According to GFN1-xTB (tight binding), wurtzite gallium nitride (+1.2% biaxial strain parallel to (0001)) has a lowest optical phonon at the zone centre (negative if imaginary) of 96.41 cm⁻¹.